DFT results

With GGA-PBEsol, we obtain for BaSr2NiS3O (C2/c) (remark: doubtful: the cell and its end members may not have kept one structure) an E_mix (ref. BaSr2NiO4 and BaSr2NiS4, both C2/c) of 115.3 meV per atom.